Computed values

## Ra2YPtO6 in Fm-3m, cubic
r²SCAN results
magnetic moment at the Pt site: 0.32 Bohr magnetons
magnetic moment at the O site: 0.09 Bohr magnetons

## Sr2PtGa3Al4 in P-4m2, tetragonal
r²SCAN results
average Bader volume of Sr: 18.8 Å^3
average Bader volume of Pt: 32.1 Å^3
average Bader volume of Ga: 28.5 Å^3
average Bader volume of Al: 12.7 Å^3

## NbPd6Cu in P4/mmm, tetragonal
r²SCAN results
average Bader charge of Nb: 1.56 e
average Bader charge of Pd: -0.30 e
average Bader charge of Cu: 0.27 e

## RhSbTe in Pca21, orthorhombic
r²SCAN results
modulus of elasticity in shear: 72.1 GPa
elastic modulus (E): 178 GPa
Poisson's ratio: 0.24
calculated density: 8.72 g/cc
hydrostatic bulk modulus: 113 GPa
elastic anisotropy (universal index): 0.20
measured: RhSbTe (pyrite type): density 8.96 g/cm³ (298 K, X-ray density)

## ordered Ba0.75Sr0.25 in Immm, orthorhombic
r²SCAN results
nearest-neighbour bond length d(Ba–Sr): 4.35 Å

## SrGa2I6 in R3, rhombohedral
r2SCAN+rVV10 results
dNN(Ga–Ga): 2.39 Å
nearest-neighbour bond length d(Ga–I): 2.61 Å
nearest-neighbour bond length d(Sr–I): 3.31 Å

## C20H12N2O2 in P-1, triclinic
r2SCAN+rVV10 results
ratio of bulk to shear moduli (K/G): 2.23
longitudinal wave speed cL: 3.87 km s⁻¹
vt: 2.05 km s⁻¹
average acoustic velocity: 2.29 km s⁻¹
Debye temperature TD: 325 K
minimum lattice thermal conductivity κ_min: 1.0 W m⁻¹ K⁻¹

## Rb3GdI6 in C2
r2SCAN+rVV10 results
net spin moment: 0.70 Bohr magnetons per atom